DFT results

interface between hcp Ru(0001) and bcc Mo(110), stacking from bottom to top, 12:11 coincidence cell, strain ≤ 2%, close-packed rows rotated by 14° from one crystal to the next by r2SCAN + Landauer transport (remark: this method missed its lab check; an idealized interface) => Sharvin-corrected specific resistance 0.876 fΩ m², average reflection probability R for electrons incident from the lower Ru side 62.7 %, 1 − T̄ for electrons incident from the upper Mo (T̄ = mean transmission probability) 46.9 %, Landauer conductance divided by cross-sectional area 0.6250 ×10¹⁵ S/m²
low-density non-crystalline InGaZnO4 (mass density 5.24 g/cm³), Ga atom (neighbours O at 1.88, 1.89, 1.90 and 2.04 Å; nearest metal Zn at 3.01 Å; 1.94 Å from the defect) at an O vacancy (charge +1; the missing O was bonded to 1 In, 2 Ga and 1 Zn; nearest metals Ga at 1.8 Å, Ga at 1.9 Å, In at 2.7 Å, Zn at 2.9 Å and Zn at 3.7 Å) by LAK on r2SCAN geometries (remark: a learned potential made the glass; this form is never the stable one in HSE06) => s-like net spin within the atom's PAW radius 0.009 electrons, p contribution to the atom's net spin in its projector augmented-wave (PAW) sphere 0.018 electrons, d-projected spin population within the atomic PAW sphere 0.010 electrons
the aqueous conversion of [Cu(CN)(H2O)3] (roughly tetrahedral, singlet, ligand bound by 1 C) to [Cu(CN)(H2O)2] (trigonal planar, singlet, ligand bound by 1 C), balanced by liquid water; ligand, in any protonation state: cyanide by ωB97M-V/SMD//B3LYP-D4 with no outer waters (remark: not checked against measurements) => ΔG° at 25 °C -6.4 kJ mol⁻¹
process CH3C(O)OOH + SiH(GeH3)2(SiH3) → CH3COOH + Si(OH)(GeH3)2(SiH3) in the aqueous phase, 1 M undissociated species in pure water, implicit solvent only by LC-ωPBE-D3(BJ)/SMD//B3LYP-D4 (remark: checked against only a few measurements) => reaction free energy at 25 °C -399.8 kJ mol⁻¹
amorphous Al2O3 with 7.2 OH per 100 Å² of surface, MoO2Cl2 adsorbed on a full inhibitor layer of iodoethane (bound by EtI + H* → C2H5* + HI; 4.5 per nm²), less one molecule per cell,, lateral cell area: 1.11 nm² by transition-state theory on rev-vdW-DF2//r2SCAN+rVV10 (remark: not checked against measurements; one patch of a glass that a learned potential made; the slab has a lower form; with estimated vibrations) => Arrhenius parameter Ea of molecular desorption at 400 °C 0.82 eV, base-10 logarithm of the rate constant for desorption of the intact molecule in s⁻¹ at 250 °C 9.9, base-10 logarithm of the rate constant for desorption of the intact molecule in s⁻¹ at 400 °C 11.6, base-10 logarithm of the rate constant for desorption of the intact molecule in s⁻¹ at 550 °C 12.8
Cd-substituted wurtzite ZnO (41.7% cation-site substitution), σ = 0, Zn28Cd20O48 SQS (one configuration), homogeneous P reversal, wurtzite → h-BN-like → inverted wurtzite by HSE06 on r2SCAN+rVV10 geometries => calculated band gap (at the transition state) 1.76 eV
gas-phase dissociative electron attachment e⁻ + LaCl2(OiPr) → LaCl2 + OiPr⁻ by r2SCAN-D4//ωB97X-D3(BJ) (remark: not checked against measurements) => thermodynamic energy threshold E_thr at 0 K 3.15 eV
borophosphosilicate glass with three B and two P to 14 Si (modelled as Si28B6P4O75), one CO molecule, at one cell's lowest site, centred 3.03 Å from the nearest atom of the undisturbed glass, closest contact O to O 2.83 Å by rev-vdW-DF2 on r2SCAN+rVV10 geometries (remark: not checked against measurements; the glass is a bond-switching model) => E(host + dissolved gas) − E(host) − E(free gas) -0.22 eV
*CH3NH2 → *CH2NH2 + *H over Ru(10-15) by harmonic transition-state theory on r2SCAN+rVV10//rev-vdW-DF2 (remark: the same calculation in rev-vdW-DF2 missed its lab check on barriers) => log10(k1/s⁻¹), forward step, T = 200 °C 8.6, log10(k1/s⁻¹), forward step, T = 300 °C 9.1, log10(k1/s⁻¹), forward step, T = 400 °C 9.5, base-10 logarithm of the per-site reverse rate constant in s⁻¹ at 300 °C and unit coverages 4.2, common logarithm of the reaction probability per molecule striking the surface from the gas at 300 °C 0.0
single Zn atom adsorbed on Mo(110) by transition-state theory on r2SCAN+rVV10 (remark: this method missed its lab check on barriers) => hop frequency per pathway in the easiest direction at 25 °C 5.7e+07 s⁻¹, hop frequency per pathway in the easiest direction at 100 °C 4.6e+08 s⁻¹, hop frequency per pathway in the easiest direction at 250 °C 5e+09 s⁻¹, hop frequency per pathway in the easiest direction at 400 °C 1.9e+10 s⁻¹
isolated slab with 5 metal-atom layers built from bulk P42/nmc ZrO2 in the (101) orientation, Miller indices referred to a 3.6 × 3.6 × 5.2 Å cell, 1 HCl adsorbed per 45 Å² surface cell on each side by r2SCAN+rVV10 (remark: not checked against measurements) => vertical distance from cation layer 1 to cation layer 2, counted from the surface and averaged over the upper and lower faces 2.954 Å, vertical distance from cation layer 2 to cation layer 3, counted from the surface and averaged over the upper and lower faces 2.960 Å
Al-doped HfO2/SiO2/Si(001), mean line of the regular O atoms inside the amorphous HfO2 in a stack by HSE06 ΔSCF (remark: one small model of the interface; includes this model's interface dipole) => O 1s XPS chemical shift referenced to the mean line in the interior of the amorphous SiO2 above the channel -0.98 eV
gaseous InCl(NMe2)2⁻, doublet, anion of: chlorobis(dimethylamido)indium by ωB97X-D3(BJ) => net Hirshfeld charge on the In atom 0.29 e, net Hirshfeld charge on the Cl atom -0.45 e, lowest net charge (Hirshfeld) on an individual dimethylamide ligand -0.43 e, max q_Hirshfeld(NMe2 ligand) -0.41 e, Hirshfeld spin population on the In atom 0.67, Hirshfeld spin population on the Cl atom 0.07
dissociation step *CF3C(O)CC(O)CF(O)O → *CF3C(O)CCO + *OCFO on the (111) facet of Cu by harmonic transition-state theory on optB88-vdW//rev-vdW-DF2 (remark: the same calculation in rev-vdW-DF2 missed its lab check on barriers) => log10(k1/s⁻¹), forward step, T = 200 °C 8.6, log10(k1/s⁻¹), forward step, T = 300 °C 9.5, log10(k1/s⁻¹), forward step, T = 400 °C 10.1, base-10 logarithm of the per-site reverse rate constant in s⁻¹ at 300 °C and unit coverages -4.5
4H-SiC(0001):OH (all top Si atoms singly terminated), Hf atom (bonded to 4 O, and to 3 O of the surface) of intact adsorbed Hf(OMe)4, 1.02 nm⁻² coverage by HSE06 ΔSCF on r2SCAN+rVV10 geometries (remark: its lab check passed, but had no case like this; an idealized termination; its calibration, in a metal, may not carry over; less sure for a transition metal in a compound) => Hf 4f7/2 XPS binding energy referred to the vacuum level of the surface before adsorption and calibrated to a single measured peak 20.99 eV
hydrogen-passivated Si(100)-2×1 surface with a single H on every dimer atom, surface Si atom (bonded to 3 Si, and to Al of the adsorbate; 0.1 Å above the adsorbate-free surface's top heavy atom) beside reacted Al(NMe2)3 (turned into C6H19AlN3 (with H from the slab, on Si)), 0.85 nm⁻² coverage by r2SCAN ΔSCF on r2SCAN+rVV10 geometries (remark: its lab check passed, but had no case like this; other products may be lower) => Si 2p3/2 XPS binding energy referred to the vacuum level of the surface before adsorption and calibrated to a single measured peak 103.51 eV, Si 2p3/2 relative binding energy (substrate line set to zero) -0.34 eV, initial-state term of ΔEB(Si 2p3/2) relative to the substrate line -0.43 eV, screening component of the substrate-referenced silicon 2p3/2 binding-energy shift 0.09 eV
a-In–Ga–Zn–O with cation ratio In:Ga:Zn = 1:1:4, H atom (neighbours Zn at 1.68 Å (which has 3 O), Zn at 1.70 Å (3 O); nearest O at 2.22 and 2.37 Å; H at 2.27 Å) at an O vacancy holding two H (charge +1; as two H on metals; the missing O was bonded to 1 In and 3 Zn; nearest metals Zn at 1.8 Å, Zn at 1.9 Å, Zn at 2.1 Å, In at 2.6 Å and Ga at 3.2 Å) by r2SCAN meta-GGA (remark: a learned potential made the glass; this form is never the stable one in HSE06) => one-third of the trace of the ¹H hyperfine tensor 550 MHz, ¹H HFCC (smallest-magnitude principal component) 548 MHz, principal ¹H hyperfine coupling constant of intermediate magnitude 550 MHz, principal ¹H hyperfine coupling constant of greatest magnitude 551 MHz
OAc⁻ formation from RhH(OAc)2 by gas-phase DEA with loss of neutral RhH(OAc) by PBE0-D3(BJ)//ωB97X-D3(BJ) (remark: not checked against measurements) => thermodynamic energy threshold E_thr at 0 K 0.95 eV
gas-phase reaction Hf(NMe2)3(OH) → Hf(NMe2)2(OH) + NMe2 by ωB97M(2)//PBE0-D3(BJ) (remark: not checked against measurements) => bond dissociation enthalpy at 298 K 393.6 kJ mol⁻¹
TiSi2 (Fddd), Sb on Ti's site, with a the shortest axis and c the longest by RPBE (remark: not checked against measurements) => ΔEf relative to the most stable Sb site (Ti-rich limit set by E_f = 0 for a native defect) 4.75 eV, ΔEf relative to the most stable Sb site (Si-rich limit set by E_f = 0 for a native defect) 0.00 eV, formation energy above that of the most favorable Sb site, for chemical potentials at the middle of their allowed range 2.22 eV
a-In–Ga–Zn–O with cation ratio In:Ga:Zn = 1:4:1, Ga atom (neighbours O at 1.88, 1.95, 1.96 and 2.17 Å; H at 1.58 Å; nearest metal Ga at 3.06 Å; 1.58 Å from the defect) at an O vacancy holding one H (charge +1; as H on metal; the missing O was bonded to 1 In and 2 Ga; nearest metals Ga at 1.9 Å, In at 2.5 Å, Ga at 2.9 Å, Ga at 2.9 Å and Ga at 3.3 Å) by r2SCAN meta-GGA (remark: not checked against measurements; a learned potential made the glass; without the cell's charged background, about 0.2 eV higher per unit of positive charge; with the core hole its sign may differ) => initial-state ΔBE(Ga 1s) vs. the Ga mean in the defect-free film -0.19 eV, initial-state contribution to the Ga 1s binding energy shift, referenced to the same atom with no defect present -0.15 eV
reaction Pt(MeCp)(CH3)2* → Pt(MeCp)(CH3)* + CH3* on Pt(111) by RPBE//rev-vdW-DF2 (remark: this method puts whole depositions too far uphill) => reaction energy at infinite separation of the adsorbed species -0.28 eV
the aqueous cleavage of the Ge-Si bond of Ge(SiH3)(OH)2-SiH3 (a cluster model of SiGe) by HF2⁻, 4 further explicit waters, etchant at 1 mol/L, an alternative to the lowest path found, associative path by r2SCAN-D4/SMD//B3LYP-D4 (remark: this method missed its lab check; ωB97M-V's barriers for Ge and SiGe are far above those from measured etch rates) => ΔG‡ at 25 °C (maximum rise in G from the reactants or any prior minimum) 130.5 kJ mol⁻¹
dried a-SiO2 slab with a free OH coverage of 1.4 nm⁻² and strained Si exposed at the surface, N atom (bonded to 2 C and Si, and to Si of the surface) of intact adsorbed SiH3(NiPr2), 0.69 nm⁻² coverage by r2SCAN ΔSCF on r2SCAN+rVV10 geometries (remark: its lab check passed, but had no case like this; one small patch, and a learned potential made the glass; the surface is metastable, as it has a lower form; at best metastable, as a reacted form is lower) => N 1s XPS binding energy referred to the vacuum level of the surface before adsorption and calibrated to a single measured peak 405.68 eV
bare TiN(100), reaction SiH(NMe2)3 → SiH(NMe2)2* + NMe2* (dissociative adsorption), 1.16 nm² cell by r2SCAN+rVV10 (remark: its electronic state is in doubt) => ZPE shift of the forward reaction barrier, from the adsorbed state -0.01 eV, ΔE_ZPE of the TS with respect to the separated reactants -0.03 eV, ZPE correction to the adsorption energy of the unreacted adsorbed state -0.02 eV, ZPE contribution to the overall reaction energy, from the separated reactants to the product -0.01 eV
gas-phase electron-impact dissociative ionization e + MoO(OH)2 → MoO(OH)⁺ + OH + 2e by B2GP-PLYP-D3(BJ)//ωB97X-D3(BJ) (remark: not checked against measurements; a ground state's spin is unsure) => thermodynamic energy threshold E_thr at 0 K 12.25 eV
the reaction CH* → C* + H* on Si-terminated ZrSi2(021) (axes c < a < b) by rev-vdW-DF2 (remark: this method missed its lab check) => intrinsic activation energy of the surface step, from the adsorbed reactant 1.62 eV
Ti(C2H4)I3* → TiI3* + C2H4* on Al-terminated γ-TiAl(110) by RPBE//rev-vdW-DF2 (remark: this method puts whole depositions too far uphill) => reaction energy at infinite separation of the adsorbed species 0.44 eV
the gas-phase dissociation GeMe2(NH2)2 → GeMe(NH2)2 + CH3 by PBE0-D3(BJ)//ωB97X-D3(BJ) (remark: not checked against measurements) => bond dissociation energy D_0 3.22 eV
bixbyite diindium trioxide, aluminum substituting for indium, minimum-energy configuration at every charge state by DD-r2SCAN (remark: not checked against measurements) => algebraically smallest eigenvalue of Pij, the elastic dipole tensor, in the 0 charge state (positive if the crystal expands) -14.1 eV, median of the three elastic dipole tensor eigenvalues for the defect with charge 0 (positive when the crystal tends to expand) -14.1 eV, highest principal component of the elastic dipole tensor, P_max (charge state 0, positive for expansion of the host) -11.7 eV
FeB-type YPt, crystal structure from r²SCAN, cell edges b, c, a in order of increasing length by HSE06 + Boltzmann transport with a constant mean free path (remark: not checked against measurements) => relative resistivity change in a transverse magnetic field (orbital effect, averaged over three axes, B times mean free path of 100 T nm) 1.9 %, relative resistivity change in a transverse magnetic field (orbital effect, averaged over three axes, B times mean free path of 1000 T nm) 52 %, longitudinal orbital MR (three-axis average, field × mean free path = 100 T nm) 1.1 %, longitudinal orbital MR (three-axis average, field × mean free path = 1000 T nm) 21 %
reaction between H2O and W(O)2(OH)(OW(O)2(OH)) in water yielding two equivalents of W(O)2(OH)2, 1 M undissociated species in pure water, implicit solvent only by LC-ωPBE-D3(BJ)/SMD//B3LYP-D4 (remark: checked against only a few measurements) => reaction free energy at 25 °C 4.3 kJ mol⁻¹